We ran PBEsol on In₂GaN₃ (space group P3m1) and found that its bulk modulus is 147 GPa.